{"compound": "one N atom replacing one O atom in amorphous In-Ga oxide (In:Ga atomic ratio 2:1)", "system": "O site, d(Ga–O) = 1.85, 1.87 Å and d(In–O) = 2.30 Å in the defect-free cell", "method": "HSE06", "remark": "a learned potential made the glass; not checked against measurements, and a related check on crystals missed; a single hole may be bound too weakly; one site in one model; may include the glass's own relaxation", "E_CBM - E(+/0) [eV]": 0.68, "E_CBM - E(0/−) [eV]": 0.27, "E(+/0) - E_VBM [eV]": 1.71, "E(0/−) - E_VBM [eV]": 2.11}
{"compound": "single Cu atom adsorbed at an A-type, square-microfaceted step of Pt(111)", "method": "transition-state theory on r²SCAN+rVV10 with PBEsol's prefactor", "remark": "this method missed its lab check on barriers; the slab's magnetism may be an artefact", "step-edge diffusion hop rate per path along the lower side of the step at 25 °C [s⁻¹]": 230, "step-edge diffusion hop rate per path along the lower side of the step at 100 °C [s⁻¹]": 29000, "step-edge diffusion hop rate per path along the lower side of the step at 250 °C [s⁻¹]": 7.1e+06, "step-edge diffusion hop rate per path along the lower side of the step at 400 °C [s⁻¹]": 1.5e+08}
{"compound": "Ir(111)-(2×2) with 0.25 ML of O in fcc sites", "system": "C atom (bonded to 3 C and Ru; one of 2 alike) of intact adsorbed Ru(EtCp)2, adsorption density 0.98 nm⁻²", "method": "PBEsol ΔSCF on r²SCAN+rVV10 geometries", "remark": "its lab check passed, but had no case like this; partly dissociated, with a bond stretched by over 18%; the hole is probably overscreened in this small cell", "C 1s core-level binding energy relative to E_F (calibrated against one experimental peak) [eV]": 285.08}
{"compound": "monoclinic HfO2", "system": "substitutional Cr impurity at the Hf site (Cr(Hf))", "method": "DD-RSH-CAM", "remark": "this method missed its lab check on levels", "PL FWHM (300 K, hole capture, initial charge -2) [eV]": 0.92}
{"compound": "Sn-substituted ZrO2 (monoclinic, P21/c) with a Sn cation fraction of 3.12%", "system": "unstressed, disorder represented by a single Zr31SnO64 quasirandom cell", "method": "HSE06", "remark": "not checked against measurements", "pseudocubic lattice parameter, shortest axis [Å]": 5.149, "length of the middle pseudocubic axis [Å]": 5.190, "pseudocubic long-axis length [Å]": 5.330}
{"compound": "reaction MoO2Cl2(g) + 5 SiH3N(CH3)2(g) → MoSi2(s) + 5 CH3NCH2(g) + SiCl2(g) + 2 SiO(g) + 10 H2(g)", "method": "rev-vdW-DF2", "remark": "this method missed its lab check, putting depositions too far uphill", "electronic energy change of the reaction, ΔE [eV]": 8.54, "free energy of reaction, ΔG_r, at 200 °C and a partial pressure of 1 bar for each gas [eV]": 0.04, "free energy of reaction, ΔG_r, at 300 °C and a partial pressure of 1 bar for each gas [eV]": -1.46, "free energy of reaction, ΔG_r, at 400 °C and a partial pressure of 1 bar for each gas [eV]": -2.98}
{"compound": "Pca2₁ HfO2 with 6.25% Ti on the cation sites", "system": "(111) film, +1% biaxial strain, Hf30Ti2O64 SQS cell, homogeneous polarization switching with polar and spacer layers interchanged", "method": "HSE06 on r²SCAN+rVV10 geometries", "calculated energy band gap (at the transition state) [eV]": 5.11}
{"compound": "Si–O bond cleavage in Si(OH)3-OSi(OH)3 (a cluster model of SiO2) by F⁻ in aqueous solution", "system": "plus 2 explicit H2O, etchant conc. 1 M, proceeding associatively", "method": "r²SCAN-D4/SMD//B3LYP-D4", "remark": "this method missed its lab check; the change with temperature is unreliable", "log10(k_Eyring/s⁻¹) per bond at 80 °C with 1 mol/L etchant": 3.9}
{"compound": "gaseous CH2=NH", "system": "name: methanimine", "method": "binary-encounter-Bethe (BEB) theory on Hartree-Fock orbitals with an ωB97M-V threshold", "remark": "not checked against measurements", "total electron impact ionisation cross-section at 100 eV [Å²]": 4.61, "total electron impact ionisation cross-section at 200 eV [Å²]": 3.73, "total electron impact ionisation cross-section at 500 eV [Å²]": 2.22, "total electron impact ionisation cross-section at 1000 eV [Å²]": 1.35}
{"compound": "Ta_Mo+V_Se defect complex in free-standing 2H-MoSe2 single layer", "method": "HSE06", "remark": "a lower bound, as the guest's own compounds aren't counted; not checked against measurements", "E_form of the neutral defect, Mo-rich, Ta reference: bcc bulk [eV]": 1.25, "E_form of the neutral defect, Se-rich, Ta reference: bcc bulk [eV]": 0.10}
{"compound": "gaseous TeH(NCO)", "system": "name: hydrido(isocyanato)tellurium", "method": "PBE0-D3(BJ)//ωB97X-D3(BJ)", "remark": "not checked against measurements", "vertical ionization energy [eV]": 8.76, "adiabatic ionization energy (AIE) [eV]": 8.66, "EA_v [eV]": 0.53, "electron affinity E(optimized neutral) − E(optimized anion) [eV]": 1.63, "E(neutral) − E(anion) at the anion's equilibrium geometry [eV]": 2.92}
{"compound": "anatase TiO2 supercell of 8 formula units with 2 Ti replaced by Y and 1 O vacancy", "system": "most stable of the configurations tested, unstressed P1 structure, axes as in ideal anatase with a ≤ b, single-domain constant-strain values at 0 K", "method": "r²SCAN+rVV10 with PBEsol's Born charges and ε∞", "remark": "this method missed its lab check; the anatase cell is probably only metastable; the anatase cell is partly reconstructed", "average total (electronic + ionic) dielectric constant": 20.9, "static κ along the a axis": 17.0, "static dielectric constant along b": 23.7, "zero-frequency relative permittivity for E ∥ c": 21.8}
{"compound": "W(O)H⁺ + O + 2e⁻ channel in electron ionization of gaseous WO2H", "method": "r²SCAN-D4//ωB97X-D3(BJ)", "remark": "not checked against measurements", "0 K thermochemical limit for the reaction [eV]": 15.50}
{"compound": "InGaZnO4 (amorphous)", "system": "O atom (of a hydroxyl; neighbours Ga at 1.86 Å (which has 5 O), In at 2.14 Å (5 O); H at 0.982 Å; 0.98 Å from the defect) at interstitial H (charge -1; as a hydroxyl; nearest metals Ga at 2.3 Å, In at 2.8 Å, In at 2.9 Å, In at 3.2 Å and In at 3.3 Å)", "method": "HSE06 ΔSCF on r²SCAN geometries", "remark": "a learned potential made the glass; it may ionize in a larger cell; metals trap two of the electrons, and in HSE06 such forms are almost never as stable as charge +1; without the cell's charged background, about 0.2 eV higher per unit of positive charge", "core-electron binding energy shift ΔCEBE of O 1s from the O mean in the defect-free film [eV]": 1.32}
{"compound": "β-Si3N4(0001) with 6.0 NH2 and 6.0 NH per nm²", "system": "N atom (in H4NSi; bonded to 2 H and Si; accepting an H bond from N) of the adsorbed product of the step N-SiH2I* + NH3 → N-SiH2(NH2)* + HI (earlier: SiH2I2 binds at N-H and loses I as HI), coverage 0.67 per nm²", "method": "HSE06 ΔSCF on r²SCAN+rVV10 geometries", "remark": "its lab check passed, but had no case like this; the product may have lower forms", "BE(N 1s) relative to E_vac of the surface prior to adsorption (single-line experimental calibration) [eV]": 403.24, "N 1s binding energy shift relative to the substrate peak [eV]": 2.80}
{"compound": "β-Ga2O3", "system": "Al–Ga complex (Al(Ga)–Ga(i)), charge +3, on the Ga site with 4 O at 1.84 to 1.87 Å, atom: Ga with 4 O at 1.75 to 1.92 Å and 1 Ga at 2.61 Å, part of the defect", "method": "r²SCAN ΔSCF", "remark": "such values missed their lab check, which had only other elements", "Ga 2p core-level shift with respect to the site-averaged pristine bulk value [eV]": 1.77, "initial-state component of the Ga 2p XPS chemical shift, referenced to the mean of all gallium sites in the defect-free crystal [eV]": 1.91, "core-hole screening component of the Ga 2p XPS chemical shift with respect to the mean over gallium sites in the defect-free crystal [eV]": -0.14}
{"compound": "amorphous In-Ga-O with In:Ga = 1:5", "system": "O atom (bonded to 1 In and 2 Ga; 3.47 Å from the defect) at interstitial H (charge -1; as H on metal; nearest metals Ga at 1.7 Å, Ga at 1.8 Å, Ga at 2.3 Å, Ga at 2.8 Å and In at 3.3 Å)", "method": "r²SCAN", "remark": "such values missed their lab check; a learned potential made the glass; usually not the lowest form at this charge; the sign means little, as η is near 1", "C_Q(¹⁷O) [MHz]": 4.52, "electric field gradient asymmetry parameter": 0.98}
{"compound": "H-terminated Si(110)", "system": "reaction Ga(CH3)3(g) + H* → Ga(CH3)2* + CH4(g) (exchange with a surface group; the two bonds swap partners) at a surface Si atom, 1.25 nm² supercell", "method": "transition-state theory on HSE06-D3(BJ)//r²SCAN+rVV10", "remark": "not checked against measurements", "log10 of the reaction rate per free site (s⁻¹) from the gas phase at 1 Torr and 400 °C": -6.3, "log10 of the reaction rate per free site (s⁻¹) from the gas phase at 1 Torr and 600 °C": -4.8, "log10 of the reaction rate per free site (s⁻¹) from the gas phase at 1 Torr and 800 °C": -3.7, "log10 of the reaction rate per free site (s⁻¹) from the gas phase at 1 Torr and 1000 °C": -3.0, "lg(k/s⁻¹) for passage over the barrier from the adsorbed state at 400 °C": 2.2, "lg(k/s⁻¹) for passage over the barrier from the adsorbed state at 600 °C": 4.5}
{"compound": "NiAl intermetallic", "space_group": "Pm-3m", "system": "H in an interstitial position (H(i))", "method": "r²SCAN", "remark": "not checked against measurements", "formation energy above that of the most favorable H site, at the Ni-rich extreme where the formation energy of a native defect falls to zero [eV]": 0.00, "formation energy above that of the most favorable H site, at the Al-rich extreme where the formation energy of a native defect falls to zero [eV]": 0.37, "ΔE_f relative to the most stable H site (midpoint chemical potentials) [eV]": 0.00}
{"compound": "α-AlF3(01-12) at its fivefold-coordinated site", "system": "reaction Al* + 3 F* + 2 Sn(acac)2(g) → Al vacancy + AlF(acac)2(g) + 2 SnF(acac)(g) at a top Al atom (originally bonded to 5 F), 1.92 nm² surface cell", "method": "ωB97M-V//r²SCAN+rVV10", "remark": "r2SCAN+rVV10 missed its lab check on which materials etch", "net reaction energy per atom removed [eV]": 3.99}
{"compound": "the reaction CHOH* → COH* + H* on Mo(110)", "method": "rev-vdW-DF2", "remark": "not checked against measurements", "reaction energy for separately adsorbed reactants and products [eV]": -0.76}
{"compound": "amorphous phase of ZrO2", "system": "reaction Zr-O + HCl → Zr-Cl + H-O of one molecule with one Zr-O bond, one site chosen for a low-lying TS, d(Zr–O) = 2 Å, ∠Zr–O–Zr = 146°, 6 O on the attacked Zr, 2 Zr on the leaving O", "method": "r²SCAN+rVV10", "remark": "this method missed its lab check on reaction energies; a learned potential made the glass; other bonds change too; the search is unsure in glasses with a metal; the molecule falls apart with next to no barrier; the attacked bond doesn't fully break", "reaction energy relative to the gas-phase molecule and the pristine glass (negative = exothermic) [eV]": -0.49}
{"compound": "Mg-doped antipolar orthorhombic Pbca Hf0.5Zr0.5O2 with 3.12% Mg on the cation sites and 1.56% charge-compensating O vacancies on the O sites", "system": "film constrained in plane to the (111) net of the polar phase, biaxially strained by +3%, own lowest-energy orientation, alloy modeled by one Zr16Hf15MgO63 SQS", "method": "r²SCAN", "remark": "not checked against measurements", "pseudocubic lattice parameter, shortest axis [Å]": 5.108, "length of the middle pseudocubic axis [Å]": 5.142, "pseudocubic long-axis length [Å]": 5.322}
{"compound": "the 180° domain wall on (100) in tetragonal PbTiO3", "system": "at -1% biaxial strain across the polar axis", "method": "r²SCAN", "remark": "the same calculation in r2SCAN+rVV10 missed its lab check", "wall width 2ξ of a tanh profile [Å]": 2.1}